{"formula": "Rb3(CO3)F", "sg": "R-3c", "xc": "DFT-PBE", "heat of formation [eV atom⁻¹]": -1.96}
{"formula": "mercury scandium selenide (HgSc2Se4)", "sg": "Fd-3m", "xc": "r²SCAN+rVV10", "heat of formation [eV atom⁻¹]": -1.47}